DFT results

RPBE on r2SCAN+rVV10 geometries run on one Sr adatom on free-standing monolayer 1T-PtSe2 with one Pt vacancy (remark: the same calculation in r2SCAN+rVV10 missed its lab check; the atom pulls one of the sheet's from its place) finished: energy of the transition state for crossing the sheet, with the free atom as zero = -2.57 eV, energy at the through-sheet saddle point with respect to an adatom on the defect-free sheet = -0.87 eV
rev-vdW-DF2 on r2SCAN+rVV10 geometries run on single Si atom on suspended graphene containing a 21.8° pentagon-heptagon tilt grain boundary (remark: r2SCAN+rVV10 missed the one such barrier measured; bonds of the sheet break open; partly strain, at r2SCAN+rVV10's lattice constant) finished: energy at the translocation transition state referenced to the gas-phase atom = 2.13 eV, ΔE_TS (permeation, pristine-sheet adatom reference) = 2.81 eV